HISS gives a (100)-oriented surface of orthorhombic YB (space group Cmcm, orthorhombic) (7.0 Å film) a workfunction of 3.8 eV.

DFT (PBEsol) gives a (001)-oriented surface of orthorhombic In3Te (space group Pnma, orthorhombic) (6.5 Å film) a workfunction of 4.0 eV.